DFT results

Calculations on a single Cu adatom at an A-type step on Cu(111) with transition-state theory on r2SCAN+rVV10 (remark: this method missed its lab check on barriers) yield a hopping rate per path for step descent at 25 °C of 36 s⁻¹, a hopping rate per path for step descent at 100 °C of 5300 s⁻¹, a hopping rate per path for step descent at 250 °C of 1.6e+06 s⁻¹ and a hopping rate per path for step descent at 400 °C of 3.7e+07 s⁻¹. Calculations on a single molybdenum adatom at the B-type step edge, with its triangular microfacet, on rhodium (111) with transition-state theory on r2SCAN+rVV10 with PBEsol's prefactor (remark: this method missed its lab check on barriers; the adatom is metastable, as it's lower once it enters or rearranges the surface; the slab's magnetism may be an artefact) yield a hopping rate per path for step descent at 25 °C of 3100 s⁻¹, a hopping rate per path for step descent at 100 °C of 210000 s⁻¹, a hopping rate per path for step descent at 250 °C of 2.6e+07 s⁻¹ and a hopping rate per path for step descent at 400 °C of 3.7e+08 s⁻¹.